Within PBEsol, (Al + Ta)-doped rutile TiO2 (8-f.u. cell, Ti sites substituted with 1 Al and 1 Ta) (film orientation: (101), in-plane lattice: clamped to IrO2, space group: P1, configuration: lowest in energy found, axes: ideal rutile cell) (remark: the same calculation in r2SCAN+rVV10 missed its lab check; for one orientation of the dopants; r2SCAN+rVV10 missed a lab check of how strain shifts anatase's soft mode; undoped rutile TiO2 comes out much too soft) is found to have a polar soft-mode frequency ωSM along a of 71 cm⁻¹, a soft phonon frequency for polarization along b of 71 cm⁻¹, a c-axis soft-mode frequency of 111 cm⁻¹, a Δε_soft/ε_ion along a of 0.17, a b-axis soft-mode contribution normalized to the b-axis ionic dielectric constant of 0.12 and a soft-mode fraction of the ionic dielectric constant along c of 0.13. Within PBEsol, a (111) SrTiO3/CaTiO3 perovskite SL (P21 phase, stress-free 1/3 cation-layer sequence, a ≤ b ≤ c along the pseudocubic axes) (remark: the same calculation in r2SCAN+rVV10 missed its lab check; functionals disagree on how polar it is; the cell is polar, so this may be a frozen ferroelectric's response; omits the quantum motion that keeps real SrTiO3 non-polar) is found to have a polar soft-mode frequency ωSM along a of 59 cm⁻¹, a soft phonon frequency for polarization along b of 83 cm⁻¹, a c-axis soft-mode frequency of 83 cm⁻¹, a Δε_soft/ε_ion along a of 0.95, a b-axis soft-mode contribution normalized to the b-axis ionic dielectric constant of 0.58 and a soft-mode fraction of the ionic dielectric constant along c of 0.58. Within PBEsol, rutile-structured TiO2 with 2 gallium substituted for titanium and 1 missing oxygen atom per 8 formula units (lowest-energy site configuration examined, film of (110) orientation biaxially strained to +2%, P1 space group, axes as in ideal rutile with b ≥ a) (remark: the same calculation in r2SCAN+rVV10 missed its lab check; for one orientation of the dopants; the cell is polar, so this may be a frozen ferroelectric's response; r2SCAN+rVV10 missed a lab check of how strain shifts anatase's soft mode; undoped rutile TiO2 comes out much too soft) is found to have a polar soft-mode frequency ωSM along a of 99 cm⁻¹, a soft phonon frequency for polarization along b of 82 cm⁻¹, a c-axis soft-mode frequency of 82 cm⁻¹, a Δε_soft/ε_ion along a of 0.16, a b-axis soft-mode contribution normalized to the b-axis ionic dielectric constant of 0.16 and a soft-mode fraction of the ionic dielectric constant along c of 0.25. Within r2SCAN+rVV10, (Al + Ta)-doped rutile TiO2 (8-f.u. cell, Ti sites substituted with 1 Al and 1 Ta) (film orientation: (101), in-plane lattice: clamped to RuO2, space group: P1, configuration: lowest in energy found, axes: ideal rutile cell) (remark: this method missed its lab check; for one orientation of the dopants; r2SCAN+rVV10 missed a lab check of how strain shifts anatase's soft mode; undoped rutile TiO2 comes out much too soft) is found to have a polar soft-mode frequency ωSM along a of 111 cm⁻¹, a soft phonon frequency for polarization along b of 120 cm⁻¹, a c-axis soft-mode frequency of 225 cm⁻¹, a Δε_soft/ε_ion along a of 0.20, a b-axis soft-mode contribution normalized to the b-axis ionic dielectric constant of 0.37 and a soft-mode fraction of the ionic dielectric constant along c of 0.48. Within LDA, rutile TiO2 with 2 Sc for Ti and 2 Sb for Ti in 8 formula units (lowest arrangement found, stress-free, space group C2/m, the ideal rutile cell's axes a ≤ b) (remark: the same calculation in r2SCAN+rVV10 missed its lab check; undoped rutile TiO2 comes out much too soft) is found to have a polar soft-mode frequency ωSM along a of 198 cm⁻¹, a soft phonon frequency for polarization along b of 198 cm⁻¹, a c-axis soft-mode frequency of 333 cm⁻¹, a Δε_soft/ε_ion along a of 0.13, a b-axis soft-mode contribution normalized to the b-axis ionic dielectric constant of 0.13 and a soft-mode fraction of the ionic dielectric constant along c of 0.70. Ruddlesden-Popper Sr3Ti2O7 with 1 Sr replaced by La and 1 Ti replaced by Sc per 2 formula units (lowest arrangement found, stress-free, space group P1, the ideal Ruddlesden-Popper cell's axes a ≤ b) was studied in LDA (remark: the same calculation in r2SCAN+rVV10 missed its lab check; the cell is polar, so this may be a frozen ferroelectric's response), where its polar soft-mode frequency ωSM along a equals 100 cm⁻¹, its soft phonon frequency for polarization along b equals 123 cm⁻¹, its c-axis soft-mode frequency equals 200 cm⁻¹, its Δε_soft/ε_ion along a equals 0.14, its b-axis soft-mode contribution normalized to the b-axis ionic dielectric constant equals 0.23 and its soft-mode fraction of the ionic dielectric constant along c equals 0.19. a (111) SrTiO3/SrZrO3 perovskite SL (2 and 2 cation planes in turn, stress-free, space group Pc, pseudocubic axes a ≤ b ≤ c) was studied in LDA (remark: the same calculation in r2SCAN+rVV10 missed its lab check; omits the quantum motion that keeps real SrTiO3 non-polar), where its polar soft-mode frequency ωSM along a equals 109 cm⁻¹, its soft phonon frequency for polarization along b equals 95 cm⁻¹, its c-axis soft-mode frequency equals 95 cm⁻¹, its Δε_soft/ε_ion along a equals 0.15, its b-axis soft-mode contribution normalized to the b-axis ionic dielectric constant equals 0.17 and its soft-mode fraction of the ionic dielectric constant along c equals 0.17. Within PBEsol, perovskite KTaO3 ((001) film at -2% biaxial strain, space group P4mm, pseudocubic axes a ≤ b) (remark: the same calculation in r2SCAN+rVV10 missed its lab check; the cell is polar, so this may be a frozen ferroelectric's response; r2SCAN+rVV10 missed a lab check of how strain shifts anatase's soft mode; the soft mode is very sensitive to the pseudopotentials) is found to have a polar soft-mode frequency ωSM along a of 162 cm⁻¹, a soft phonon frequency for polarization along b of 162 cm⁻¹, a c-axis soft-mode frequency of 227 cm⁻¹, a Δε_soft/ε_ion along a of 0.51, a b-axis soft-mode contribution normalized to the b-axis ionic dielectric constant of 0.51 and a soft-mode fraction of the ionic dielectric constant along c of 0.88. Within r2SCAN+rVV10, (La, N) co-substituted perovskite CaTiO3 (1 La on Ca sites and 1 N on O sites per 8 formula units) (minimum-energy configuration among those sampled, fully optimized, P1 symmetry, a ≤ b ≤ c in pseudocubic notation) (remark: this method missed its lab check; functionals disagree on how polar it is; the cell is polar, so this may be a frozen ferroelectric's response) is found to have a polar soft-mode frequency ωSM along a of 75 cm⁻¹, a soft phonon frequency for polarization along b of 93 cm⁻¹, a c-axis soft-mode frequency of 66 cm⁻¹, a Δε_soft/ε_ion along a of 0.12, a b-axis soft-mode contribution normalized to the b-axis ionic dielectric constant of 0.47 and a soft-mode fraction of the ionic dielectric constant along c of 0.80. Within LDA, rutile TiO2 ((101) film coherently strained to WO2, space group P1, axes of the ideal rutile cell) (remark: the same calculation in r2SCAN+rVV10 missed its lab check; r2SCAN+rVV10 missed a lab check of how strain shifts anatase's soft mode; undoped rutile TiO2 comes out much too soft) is found to have a polar soft-mode frequency ωSM along a of 118 cm⁻¹, a soft phonon frequency for polarization along b of 110 cm⁻¹, a c-axis soft-mode frequency of 118 cm⁻¹, a Δε_soft/ε_ion along a of 0.57, a b-axis soft-mode contribution normalized to the b-axis ionic dielectric constant of 0.17 and a soft-mode fraction of the ionic dielectric constant along c of 0.20. perovskite CaTiO3 (stress-free, space group Pnma, pseudocubic axes a ≤ b ≤ c) was studied in LDA (remark: the same calculation in r2SCAN+rVV10 missed its lab check; the soft mode is very sensitive to the pseudopotentials), where its polar soft-mode frequency ωSM along a equals 101 cm⁻¹, its soft phonon frequency for polarization along b equals 98 cm⁻¹, its c-axis soft-mode frequency equals 98 cm⁻¹, its Δε_soft/ε_ion along a equals 0.36, its b-axis soft-mode contribution normalized to the b-axis ionic dielectric constant equals 0.52 and its soft-mode fraction of the ionic dielectric constant along c equals 0.52. a (001) TiO2/ZrO2 SL (anatase) (1 and 1 cation planes in turn, stress-free, space group C2, the ideal anatase cell's axes a ≤ b) was studied in LDA (remark: the same calculation in r2SCAN+rVV10 missed its lab check; the cell is polar, so this may be a frozen ferroelectric's response), where its polar soft-mode frequency ωSM along a equals 105 cm⁻¹, its soft phonon frequency for polarization along b equals 105 cm⁻¹, its c-axis soft-mode frequency equals 105 cm⁻¹, its Δε_soft/ε_ion along a equals 0.51, its b-axis soft-mode contribution normalized to the b-axis ionic dielectric constant equals 0.51 and its soft-mode fraction of the ionic dielectric constant along c equals 0.38. perovskite CaTiO3 with 6 Sn for Ti in 8 formula units (one quasi-random cell, stress-free, space group P21, pseudocubic axes a ≤ b ≤ c) was studied in LDA (remark: the same calculation in r2SCAN+rVV10 missed its lab check), where its polar soft-mode frequency ωSM along a equals 118 cm⁻¹, its soft phonon frequency for polarization along b equals 203 cm⁻¹, its c-axis soft-mode frequency equals 209 cm⁻¹, its Δε_soft/ε_ion along a equals 0.24, its b-axis soft-mode contribution normalized to the b-axis ionic dielectric constant equals 0.12 and its soft-mode fraction of the ionic dielectric constant along c equals 0.16. Within PBEsol, nonstoichiometric perovskite SrTiO3 missing 1 Sr and 1 O per 8-formula-unit supercell (most favorable arrangement found, cell and ions relaxed, space group Cm (No. 8), referred to pseudo-cubic axes a ≤ b ≤ c) (remark: the same calculation in r2SCAN+rVV10 missed its lab check; functionals disagree on whether it's polar; the cell is polar, so this may be a frozen ferroelectric's response; omits the quantum motion that keeps real SrTiO3 non-polar) is found to have a polar soft-mode frequency ωSM along a of 188 cm⁻¹, a soft phonon frequency for polarization along b of 188 cm⁻¹, a c-axis soft-mode frequency of 81 cm⁻¹, a Δε_soft/ε_ion along a of 0.16, a b-axis soft-mode contribution normalized to the b-axis ionic dielectric constant of 0.16 and a soft-mode fraction of the ionic dielectric constant along c of 0.87. Within r2SCAN+rVV10, SrSnO3 (perovskite) (pseudomorphic (111) layer, equibiaxial strain -2%, crystal symmetry P21/c, pseudocubic axis convention a ≤ b ≤ c) (remark: this method missed its lab check; r2SCAN+rVV10 missed a lab check of how strain shifts anatase's soft mode) is found to have a polar soft-mode frequency ωSM along a of 151 cm⁻¹, a soft phonon frequency for polarization along b of 249 cm⁻¹, a c-axis soft-mode frequency of 249 cm⁻¹, a Δε_soft/ε_ion along a of 0.13, a b-axis soft-mode contribution normalized to the b-axis ionic dielectric constant of 0.10 and a soft-mode fraction of the ionic dielectric constant along c of 0.10. Within r2SCAN+rVV10, (Sc, F) co-substituted perovskite CaTiO3 (1 Sc on Ti sites and 1 F on O sites per 8 formula units) (minimum-energy configuration among those sampled, fully optimized, P1 symmetry, a ≤ b ≤ c in pseudocubic notation) (remark: this method missed its lab check; functionals disagree on how polar it is; the cell is polar, so this may be a frozen ferroelectric's response) is found to have a polar soft-mode frequency ωSM along a of 89 cm⁻¹, a soft phonon frequency for polarization along b of 78 cm⁻¹, a c-axis soft-mode frequency of 89 cm⁻¹, a Δε_soft/ε_ion along a of 0.29, a b-axis soft-mode contribution normalized to the b-axis ionic dielectric constant of 0.55 and a soft-mode fraction of the ionic dielectric constant along c of 0.10. Within PBEsol, Ga/Sb co-substituted anatase TiO2 with 2 Ga and 2 Sb on the Ti sublattice per 8 f.u. (lowest-energy configuration found, zero stress, space group P2, axes of the ideal anatase cell with a ≤ b) (remark: the same calculation in r2SCAN+rVV10 missed its lab check) is found to have a polar soft-mode frequency ωSM along a of 260 cm⁻¹, a soft phonon frequency for polarization along b of 260 cm⁻¹, a c-axis soft-mode frequency of 176 cm⁻¹, a Δε_soft/ε_ion along a of 0.33, a b-axis soft-mode contribution normalized to the b-axis ionic dielectric constant of 0.33 and a soft-mode fraction of the ionic dielectric constant along c of 0.15. Within r2SCAN+rVV10, Hf-substituted rutile TiO2 (4 Hf_Ti per 8-f.u. cell) (Cm (No. 8), one SQS, σij = 0, ideal rutile frame with a ≤ b) (remark: this method missed its lab check; the cell is polar, so this may be a frozen ferroelectric's response; undoped rutile TiO2 comes out much too soft) is found to have a polar soft-mode frequency ωSM along a of 180 cm⁻¹, a soft phonon frequency for polarization along b of 180 cm⁻¹, a c-axis soft-mode frequency of 82 cm⁻¹, a Δε_soft/ε_ion along a of 0.46, a b-axis soft-mode contribution normalized to the b-axis ionic dielectric constant of 0.46 and a soft-mode fraction of the ionic dielectric constant along c of 0.44. Within r2SCAN+rVV10, rutile GeO2 (stress-free, space group P42/mnm, the ideal rutile cell's axes a ≤ b) (remark: this method missed its lab check) is found to have a polar soft-mode frequency ωSM along a of 312 cm⁻¹, a soft phonon frequency for polarization along b of 312 cm⁻¹, a c-axis soft-mode frequency of 507 cm⁻¹, a Δε_soft/ε_ion along a of 0.83, a b-axis soft-mode contribution normalized to the b-axis ionic dielectric constant of 0.83 and a soft-mode fraction of the ionic dielectric constant along c of 1. Within r2SCAN+rVV10, (Ga, F) co-substituted perovskite SrHfO3 (1 Ga on Hf sites and 1 F on O sites per 8 formula units) (minimum-energy configuration among those sampled, fully optimized, P1 symmetry, a ≤ b ≤ c in pseudocubic notation) (remark: this method missed its lab check) is found to have a polar soft-mode frequency ωSM along a of 248 cm⁻¹, a soft phonon frequency for polarization along b of 255 cm⁻¹, a c-axis soft-mode frequency of 191 cm⁻¹, a Δε_soft/ε_ion along a of 0.09, a b-axis soft-mode contribution normalized to the b-axis ionic dielectric constant of 0.10 and a soft-mode fraction of the ionic dielectric constant along c of 0.14. rutile-structured TiO2 with 2 scandium substituted for titanium and 1 missing oxygen atom per 8 formula units (film orientation: (110), biaxial strain: 0%, configuration: lowest-energy found, space group: Imm2, axes: ideal rutile (a ≤ b)) was studied in LDA (remark: the same calculation in r2SCAN+rVV10 missed its lab check; for one orientation of the dopants; r2SCAN+rVV10 missed a lab check of how strain shifts anatase's soft mode; undoped rutile TiO2 comes out much too soft), where its polar soft-mode frequency ωSM along a equals 225 cm⁻¹, its soft phonon frequency for polarization along b equals 225 cm⁻¹, its c-axis soft-mode frequency equals 275 cm⁻¹, its Δε_soft/ε_ion along a equals 0.39, its b-axis soft-mode contribution normalized to the b-axis ionic dielectric constant equals 0.39 and its soft-mode fraction of the ionic dielectric constant along c equals 0.50. Within LDA, rutile-structured TiO2 with 2 lanthanum substituted for titanium and 1 missing oxygen atom per 8 formula units (lowest-energy site configuration examined, film of (110) orientation biaxially strained to 0%, P1 space group, axes as in ideal rutile with b ≥ a) (remark: the same calculation in r2SCAN+rVV10 missed its lab check; the rutile cell is partly reconstructed; for one orientation of the dopants; r2SCAN+rVV10 missed a lab check of how strain shifts anatase's soft mode; undoped rutile TiO2 comes out much too soft) is found to have a polar soft-mode frequency ωSM along a of 180 cm⁻¹, a soft phonon frequency for polarization along b of 227 cm⁻¹, a c-axis soft-mode frequency of 355 cm⁻¹, a Δε_soft/ε_ion along a of 0.14, a b-axis soft-mode contribution normalized to the b-axis ionic dielectric constant of 0.12 and a soft-mode fraction of the ionic dielectric constant along c of 0.13. Within r2SCAN+rVV10, anatase TiO2 ((001) film clamped to the lattice of CaRuO3, space group I41/amd, the ideal anatase cell's axes a ≤ b) (remark: this method missed its lab check; r2SCAN+rVV10 missed a lab check of how strain shifts anatase's soft mode) is found to have a polar soft-mode frequency ωSM along a of 211 cm⁻¹, a soft phonon frequency for polarization along b of 211 cm⁻¹, a c-axis soft-mode frequency of 349 cm⁻¹, a Δε_soft/ε_ion along a of 0.90, a b-axis soft-mode contribution normalized to the b-axis ionic dielectric constant of 0.90 and a soft-mode fraction of the ionic dielectric constant along c of 1. Within PBEsol, rutile TiO2 with 2 Ga for Ti and 1 W for Ti in 8 formula units (lowest arrangement found, stress-free, space group C2, the ideal rutile cell's axes a ≤ b) (remark: the same calculation in r2SCAN+rVV10 missed its lab check; functionals disagree on whether it's polar; the cell is polar, so this may be a frozen ferroelectric's response; undoped rutile TiO2 comes out much too soft) is found to have a polar soft-mode frequency ωSM along a of 60 cm⁻¹, a soft phonon frequency for polarization along b of 60 cm⁻¹, a c-axis soft-mode frequency of 120 cm⁻¹, a Δε_soft/ε_ion along a of 0.57, a b-axis soft-mode contribution normalized to the b-axis ionic dielectric constant of 0.57 and a soft-mode fraction of the ionic dielectric constant along c of 0.33. Gd-doped, O-deficient anatase TiO2 (2 Gd_Ti + 1 V_O in 12 f.u.) (lowest-energy configuration found, zero stress, space group P1, axes of the ideal anatase cell with a ≤ b) was studied in r2SCAN+rVV10 (remark: this method missed its lab check; the anatase cell is partly reconstructed), where its polar soft-mode frequency ωSM along a equals 228 cm⁻¹, its soft phonon frequency for polarization along b equals 127 cm⁻¹, its c-axis soft-mode frequency equals 304 cm⁻¹, its Δε_soft/ε_ion along a equals 0.08, its b-axis soft-mode contribution normalized to the b-axis ionic dielectric constant equals 0.11 and its soft-mode fraction of the ionic dielectric constant along c equals 0.09. anatase TiO2 with 1 Y for Ti and 1 F for O in 16 formula units (lowest arrangement found, stress-free, space group Pm, the ideal anatase cell's axes a ≤ b) was studied in r2SCAN+rVV10 (remark: this method missed its lab check; the cell is polar, so this may be a frozen ferroelectric's response), where its polar soft-mode frequency ωSM along a equals 250 cm⁻¹, its soft phonon frequency for polarization along b equals 243 cm⁻¹, its c-axis soft-mode frequency equals 288 cm⁻¹, its Δε_soft/ε_ion along a equals 0.59, its b-axis soft-mode contribution normalized to the b-axis ionic dielectric constant equals 0.39 and its soft-mode fraction of the ionic dielectric constant along c equals 0.10. Within PBEsol, anatase TiO2 with 1 N for O and 1 F for O in 8 formula units (lowest arrangement found, stress-free, space group Cmm2, the ideal anatase cell's axes a ≤ b) (remark: the same calculation in r2SCAN+rVV10 missed its lab check) is found to have a polar soft-mode frequency ωSM along a of 249 cm⁻¹, a soft phonon frequency for polarization along b of 132 cm⁻¹, a c-axis soft-mode frequency of 280 cm⁻¹, a Δε_soft/ε_ion along a of 0.55, a b-axis soft-mode contribution normalized to the b-axis ionic dielectric constant of 0.17 and a soft-mode fraction of the ionic dielectric constant along c of 0.12. Ruddlesden-Popper Sr4Hf3O10 (stress-free, space group P21/c, the ideal Ruddlesden-Popper cell's axes a ≤ b) was studied in LDA (remark: the same calculation in r2SCAN+rVV10 missed its lab check; the Ruddlesden-Popper cell can't hold tilts that may lower it), where its polar soft-mode frequency ωSM along a equals 178 cm⁻¹, its soft phonon frequency for polarization along b equals 178 cm⁻¹, its c-axis soft-mode frequency equals 149 cm⁻¹, its Δε_soft/ε_ion along a equals 0.14, its b-axis soft-mode contribution normalized to the b-axis ionic dielectric constant equals 0.14 and its soft-mode fraction of the ionic dielectric constant along c equals 0.16. Ge-substituted rutile TiO2 (4 Ge_Ti per 8-f.u. cell) (Cm (No. 8), one SQS, σij = 0, ideal rutile frame with a ≤ b) was studied in PBEsol (remark: the same calculation in r2SCAN+rVV10 missed its lab check; the cell is polar, so this may be a frozen ferroelectric's response; undoped rutile TiO2 comes out much too soft), where its polar soft-mode frequency ωSM along a equals 91 cm⁻¹, its soft phonon frequency for polarization along b equals 91 cm⁻¹, its c-axis soft-mode frequency equals 164 cm⁻¹, its Δε_soft/ε_ion along a equals 0.14, its b-axis soft-mode contribution normalized to the b-axis ionic dielectric constant equals 0.14 and its soft-mode fraction of the ionic dielectric constant along c equals 0.18. Sn-alloyed CaTiO3 perovskite with 7 Sn on the Ti sublattice per 8 formula units (single SQS realization in space group P-1, no external stress, a ≤ b ≤ c in the pseudocubic frame) was studied in PBEsol (remark: the same calculation in r2SCAN+rVV10 missed its lab check), where its polar soft-mode frequency ωSM along a equals 107 cm⁻¹, its soft phonon frequency for polarization along b equals 199 cm⁻¹, its c-axis soft-mode frequency equals 284 cm⁻¹, its Δε_soft/ε_ion along a equals 0.37, its b-axis soft-mode contribution normalized to the b-axis ionic dielectric constant equals 0.13 and its soft-mode fraction of the ionic dielectric constant along c equals 0.19. perovskite-phase SrHfO3 with 2 gallium substituted for hafnium and 1 oxygen vacancy for every 8 formula units (lowest arrangement found, stress-free, space group Amm2, pseudocubic axes a ≤ b ≤ c) was studied in r2SCAN+rVV10 (remark: this method missed its lab check), where its polar soft-mode frequency ωSM along a equals 78 cm⁻¹, its soft phonon frequency for polarization along b equals 78 cm⁻¹, its c-axis soft-mode frequency equals 128 cm⁻¹, its Δε_soft/ε_ion along a equals 0.11, its b-axis soft-mode contribution normalized to the b-axis ionic dielectric constant equals 0.11 and its soft-mode fraction of the ionic dielectric constant along c equals 0.26. Within r2SCAN+rVV10, perovskite CaTiO3:Y,Ta (1 Y_Ti + 1 Ta_Ti per 8 f.u.) (minimum-energy configuration among those sampled, fully optimized, P1 symmetry, a ≤ b ≤ c in pseudocubic notation) (remark: this method missed its lab check; the cell is polar, so this may be a frozen ferroelectric's response) is found to have a polar soft-mode frequency ωSM along a of 92 cm⁻¹, a soft phonon frequency for polarization along b of 53 cm⁻¹, a c-axis soft-mode frequency of 81 cm⁻¹, a Δε_soft/ε_ion along a of 0.21, a b-axis soft-mode contribution normalized to the b-axis ionic dielectric constant of 0.72 and a soft-mode fraction of the ionic dielectric constant along c of 0.25.